{"formula": "O₄SiSn₇", "sg": "C2, No. 5", "xc": "r2SCAN meta-GGA", "theoretical lowest direct bandgap [eV]": 0.22}
{"formula": "Si₂V", "sg": "Ccce, No. 68", "case": "(011) surface", "xc": "r2SCAN meta-GGA", "E_surf [J/m^2]": 2.06}
{"formula": "InLiTe₂", "sg": "Pna2₁, No. 33", "xc": "r2SCAN+rVV10", "volume [A^3/atom]": 32.8}
{"formula": "HfO₄Sn", "sg": "Cmmm, No. 65", "case": "temperature: 300", "xc": "HSE06 hybrid DFT", "largest eigenvalue of the κ_l tensor at 300 K (HSE06 + BTE) [W m-1 K-1]": 47.87, "isotopically pure mean κ_L at 300 K (HSE06, BTE) [W m-1 K-1]": 34.34, "four-phonon scattering rate normalized to the total rate for heat-carrying phonons at 300 K (BTE at the HSE06 level) [%]": 3.5, "HSE06 BTE mean free path Λ_50 at 50% thermal conductivity accumulation at 300 K [nm]": 77.6, "lattice thermal conductivity along the a axis at 300 K from the Boltzmann transport equation with HSE06 [W m-1 K-1]": 25.49, "κ_L along b at 300 K (BTE, HSE06) [W m-1 K-1]": 27.72}
{"formula": "PdGa2", "sg": "Fm-3m", "xc": "r2SCAN meta-GGA", "magnetization M [μB/atom]": 0.00}
{"formula": "Al₂N₄SiZn", "sg": "I4̄2m, No. 121", "xc": "DD-r2SCANH with spin-orbit coupling", "DD-r²SCANH E_g(min. direct) − E_g(fundamental) [eV]": 0.23}
{"formula": "B₂C₂Nd", "sg": "P4/mbm, No. 127", "xc": "r2SCAN meta-GGA", "D_calc [g/cm3]": 5.69, "energy above the convex hull of competing phases [meV atom⁻¹]": -94, "DOS(E_F) [per eV per atom]": 0.18}
{"formula": "PtS₄Se₄Sn₃", "sg": "P3̄m1, No. 164", "case": "temperature: 300", "xc": "Boltzmann equation in r2SCAN+rVV10", "mean κ_lat at T = 300 K obtained by solving the phonon Boltzmann equation with r2SCAN force constants [W m-1 K-1]": 12.55, "κ_lat along the lowest-conductivity axis (T = 300 K, BTE, r²SCAN) [W m-1 K-1]": 0.56, "ratio of the largest to the smallest principal lattice thermal conductivity at 300 K in r2SCAN with van der Waals interactions": 33.0, "mean phonon Γ/ω (r2SCAN+vdW, 300 K) [%]": 1.5, "proportion of κ_L due to wave-like phonon tunnelling at 300 K (Boltzmann equation, r2SCAN) [%]": 0.98}
{"formula": "As₄Ga₅S₅SbZn₅", "sg": "Pmm2, No. 25", "case": "carriers: holes", "xc": "HSE06 with spin-orbit coupling where it matters, at 300 K", "hole density-of-states effective mass (HSE06) [mₑ]": 0.56}
{"formula": "CuTa2O6", "sg": "P21/c", "case": "temperature: 300", "xc": "HSE06 hybrid DFT", "four-phonon scattering rate normalized to the total rate for heat-carrying phonons at 300 K (BTE at the HSE06 level) [%]": 9.6, "HSE06 BTE mean free path Λ_50 at 50% thermal conductivity accumulation at 300 K [nm]": 16.0}
{"formula": "O₉Ta₂V₄", "sg": "Pbcn, No. 60", "xc": "r2SCAN+U with independent particles and r2SCAN+U's gap", "variation of the optical absorption onset with polarisation [eV]": 0.03, "high-frequency dielectric constant ε_∞ in the independent-particle approximation": 6.18, "absorption coefficient at 589 nm [per μm]": 13.10, "maximum theoretical power conversion efficiency (PCE) of a solar absorber layer 50 nm thick [%]": 19.3}
{"formula": "CaO₆SrZr₂", "sg": "Pmc2₁, No. 26", "xc": "r2SCAN meta-GGA", "D_calc [g/cm3]": 5.03, "energy above the convex hull of competing phases [meV atom⁻¹]": 9, "cohesive energy per atom [eV per atom]": 6.81}